DFT results

normal near-interfacial Si-Si bond (Cl added) in SiO2-on-Si(001) model 2, 1.9 Å into the Si from interface 1; DFT-HSE06 (remark: one site in one model; the passivant doesn't stay bonded at the defect; the defect moves or rebonds away from this site; includes a wider rearrangement of the stack; this method missed its lab check); +1/-1 trap level above the silicon valence band edge: 0.53 eV